At the r²SCAN level, pyrite-type palladium(II) fluoride shows a density of states within about 0.4 eV of the Fermi level of 0.749 states/eV per atom. According to PBEsol, Mg4MnCd3S4Te4 (Cm, No. 8) (uniaxial [010] strain of +1.5%) (remark: doubtful: the result may have an error that comes from the set-up or the analysis) has a mean electron effective mass of 0.22 electron masses. At the MS0 level, Na2HI (P4/mmm, No. 123) shows a volume of 27.3 Å³ per atom. According to r²SCAN, the Ag-Cu-Au-Sn compound AgCuAu3Sn3 (P3m1, No. 156) ((10-10) plane strained biaxially by -1.5%) has a lattice constant c of 10.79 Å, a density of 11.03 g/cm³, a mean distance to the nearest neighbour of 2.701 Å, a shortest distance from Ag to its first shell of neighbours of 2.804 Å, a longest distance from Ag to its first shell of neighbours of 2.817 Å and a strain normal to the (10-10) plane of 2.321 %. At the HSE06+D3(BJ) level, C14H4Te12 (P-1, No. 2) shows a computed band gap of 0.86 eV. According to r²SCAN, a 2D sheet of titanium tin selenide (TiSn3Se8) (uniaxial ΔL/L0 = +1.5% along the in-plane direction orthogonal to a shortest lattice vector) has an ionization potential of 6.05 eV. According to r²SCAN, YNiGe2 (Cmcm) (+2% biaxial strain in the (010) plane) has a volume of 17.9 Å³ per atom. At the HSE06 level, HgCN2 (P21/c) (-1.5% biaxial strain in the (001) plane, other dimensions held) shows an onset of strong absorption (10 per μm) of 3.977 eV, a reflectance at 589 nm of 14.43 %, a refractive index at 589 nm of 2.225, an extinction coefficient at 589 nm of 0.000, a refractive index at 193 nm of 2.187 and an extinction coefficient at 193 nm of 0.714. At the SevenNet-0 (machine-learned potential) level, calcium copper selenide (CaCu2Se2) (P-3m1, No. 164) shows an elastic constant C44 of 5.74 GPa, a Poisson's ratio (Hill average) of 0.400, a longitudinal speed of sound in a polycrystal of 3.789 km/s, a transverse speed of sound in a polycrystal of 1.550 km/s and an elastic Debye temperature of 192.6 K. According to SevenNet-0 (machine-learned potential), hafnium titanium nitride (HfTi4N5) (I4/mmm, No. 139) has a volume of 10.1 Å³ per atom. At the HSE06+D3 level, C4H12Ag2N4O8Pt (P21/c) (at 1 GPa) shows a computed smallest direct gap of 2.824 eV. At the PBEsol+SOC level, cobalt nickel arsenide (Co2Ni9As) (P4/mmm, No. 123) shows a net magnetic moment of 0.65 μB per atom. At the mBEEF level, molybdenum sesquisulfide (P21/m, No. 11) ((001) plane strained biaxially by +1.5%) (remark: doubtful: the average over energy may be far from the value at the Fermi level itself, and can even change the other way) shows a density of states within about 0.2 eV of the Fermi level of 0.399 states/eV per atom. According to WC, Ta3Nb (Cmcm) (remark: doubtful: it includes the strain energy of another functional's geometry) has a formation energy of 0.01 eV per atom. According to GW (G0W0@r²SCAN), calcium hafnium titanium oxide (Ca2HfTiO6) (I4/m, No. 87) has a computed band gap of 4.92 eV. According to PET-OMAD-S (machine-learned potential), RhRu6 (R-3m) has a bulk modulus of 317 GPa.